DFT results

1. MgCd$_{2}$Zn$_{3}$Se$_{6}$ in Cm, neutral vacant Zn site (site 3 of 3), pure-element reservoirs, 36-atom supercell: MACE-MPA-0 (machine-learned potential) formation energy 2.30 eV